V-Ru-Ga compound V$_2$Ru$_2$Ga (No. 63), (110)-oriented surface, film 11.9 angstroms in thickness by LDA (remark: doubtful: it includes the strain energy of another functional's geometry) => surface energy 3.27 J/m2
Fe-Pd compound FePd$_3$ (No. 139), (100)-oriented surface, film 3.8 angstroms in thickness by r2SCAN+SOC => surface energy 1.71 J/m2
Sr-Pt-Cu-Ga compound SrPt$_2$CuGa (No. 119) by PBEsol => density of states within about 0.4 eV of the Fermi level 0.425 states/eV per atom
Bi3Te2S (P-3m1) by LDA => calculated gap between filled and empty levels 0.000 eV